Calculated properties

Formula & Symmetry & Method & Bulk modulus K [GPa] \\
\hline
hafnium niobium cobalt germanide HfNbCoGe$_{2}$ & C2/m & PET-OMat-S (machine-learned potential) & 165 \\
barium copper sulfide BaCuS$_{2}$ & P4/mmm & HSE06 & 55 \\
Cd$_{2}$SnPbPAs$_{3}$ & P1 & SevenNet-0 (machine-learned potential) & 44 \\
zirconium titanium tungsten silicide ZrTiWSi$_{2}$ & Cmmm & PET-OMAD-S (machine-learned potential) & 171 \\